Compound & Space group & Case & Theory & Result \\
\hline
Bi2SnTe4 & R-3m & temperature: 600, bands: hse06, doping: 20 & Boltzmann transport in two models of scattering (r²SCAN's bands fitted to HSE06's, with spin-orbit coupling) & two-signed Seebeck coefficient S (T = 600 K) -54 μV/K \\
AgPtSbS3 & P2_12_12_1 & - & at 0 K, r²SCAN+rVV10 & maximum clamped Pockels coefficient r^S 1.04 pm/V; maximum clamped electro-optic figure of merit n³r 43.3 pm/V; maximum clamped electro-optic figure of merit n³r/ε (ε along the field) 1.98 pm/V \\
Ag3TaS4 & P-43m & - & r2SCAN meta-GGA & heat of formation -0.6 eV per atom \\
Ni2Se3 & P-31c & - & r2SCAN meta-GGA & rms Fermi velocity 3.20 10⁵ m/s; unscreened plasma frequency along a 2.25 eV; unscreened plasma frequency along b 2.25 eV; ωp,c 3.02 eV \\
Na4SnO4 & P-1 & - & r²SCAN+rVV10 & heat of formation -1.7 eV per atom \\
Al2SnTe & I-42d & - & HSE06+D3 & heat of formation -0.1 eV per atom \\
Y4P3 & R-3m & - & optB86b-vdW & interlayer slip barrier per unit area 13.04 meV Å⁻²; interlayer sliding barrier (at the harder gap if there are two) 13.04 meV Å⁻² \\
Li2BeI4 & I-42m & - & HSE06 hybrid DFT & theoretical bandgap energy 5.3 eV \\
CuZn2GaS4 & I-42m & - & r2SCAN meta-GGA & κL along the highest-κ direction at 300 K (r2SCAN, BTE) 16.87 W/mK; r2SCAN gain in phonon thermal conductivity at 300 K with all elements monoisotopic 1.52 % \\
Ag4(SO4)Se & P2_13 & - & DD-r²SCANH with spin-orbit coupling & theoretical bandgap energy 1.3 eV \\
NaPbF3 & R3c & - & r2SCAN meta-GGA & heat of formation -2.7 eV per atom \\
CaNi2GeAs & I4mm & - & phonons alone in r²SCAN, at 300 K & r2SCAN electron mean free path at 300 K, including any spin-orbit correction 4.6 nm; r2SCAN electron-phonon resistivity at 300 K, SOC-corrected where applicable 29.57 μΩ·cm \\
Y2MoTe3O12 & Pnma & - & r²SCAN+rVV10 & density 5.64 g/cm³; ΔE vs. competing phases -26 meV per atom; crystal binding energy relative to isolated atoms 5.38 eV per atom \\
Sr3As4 & Fdd2 & carriers: electrons, per-atom: 0.05 & r2SCAN meta-GGA & r2SCAN-calculated critical temperature for superconductivity at an electron doping level of 0.05 per atom 2.8 K; superconducting critical temperature Tc at an electron doping of 0.05 per atom (anisotropic theory, r2SCAN) 3.1 K; r2SCAN λep at 0.05 e⁻/atom doping 0.60; r2SCAN logarithmically averaged phonon energy ħω_log with 0.05 added electrons per atom 11.4 meV \\
MgNbPd6 & P4/mmm & - & r2SCAN meta-GGA & density 10.31 g/cm³; ΔE vs. competing phases -54 meV per atom; crystal binding energy relative to isolated atoms 4.61 eV per atom; electronic density of states at the Fermi level N(EF) 0.36 per eV per atom \\
Hf3SiN2 & P6_3/mmc & - & r2SCAN meta-GGA & density 11.99 g/cm³; ΔE vs. competing phases 149 meV per atom; crystal binding energy relative to isolated atoms 6.97 eV per atom; electronic density of states at the Fermi level N(EF) 0.27 per eV per atom \\